DFT results

r2SCAN ΔSCF on r2SCAN+rVV10 geometries run on α-cristobalite SiO2 (101) with silanol number αOH = 4.9 nm⁻² (single silanols), surface O atom (bonded to H and Si, and to Hf of the adsorbate; level with the adsorbate-free surface's top heavy atom) beside the adsorbed product of the step O-Hf(NEt2)3* → O-Hf(NHEt)(NEt2)2* + CH2=CH2 (earlier: Hf(NEt2)4 binds at O-H and loses NEt2 as HNEt2), coverage 0.61 × 10¹⁴ cm⁻² (remark: its lab check passed, but had no case like this; the product may have lower forms) finished: O 1s XPS binding energy referred to the vacuum level of the surface before adsorption and calibrated to a single measured peak = 538.81 eV, XPS chemical shift of O 1s from the substrate component = 0.83 eV, initial-state term of ΔEB(O 1s) relative to the substrate line = 0.81 eV, O 1s final-state shift vs. the substrate line = 0.02 eV